Crystal & Symmetry & Case & Theory & Remark & Result \\
\hline
cubic RuNi$_{2}$Pb & No. 225 & - & GGA-PBE & - & formation energy per atom 0.41 eV/atom \\
trigonal HfNb$_{2}$CN$_{2}$ & No. 156 & - & BLYP & - & DOS near E$_{F}$ (about ±0.2 eV) 0.491 states/eV per atom \\
orthorhombic Cu$_{12}$Sn$_{3}$Sb & No. 25 & - & MACE-MPA-0 (machine-learned potential) & - & B$_{0}$ 104 GPa \\
simple cubic bismuth & - & - & r²SCAN & - & DOS near E$_{F}$ (about ±0.2 eV) 0.527 states/eV per atom; mean Fermi velocity ⟨v$_{F}$⟩ 17.49 10⁵ m/s \\
tetragonal CdZnO$_{2}$ & No. 115 & - & PET-MAD-S 1.6 (machine-learned potential) & without LO-TO splitting & maximum zone-center phonon frequency (no LO-TO splitting) 503 cm⁻¹ \\
tetragonal AlBAs$_{2}$ & No. 115 & - & r²SCAN & - & Debye temperature Θ$_{D}$ from the average sound velocity 499.9 K \\
tetragonal GeSi$_{3}$O$_{8}$ & No. 81 & (001) in-plane biaxial strain of +0.8% & GGA-PBEsol & - & computed minimum direct band gap 5.136 eV \\
trigonal HfSSe & No. 156 & - & r²SCAN+D3(BJ) & - & average electron effective mass 0.55 m_0 \\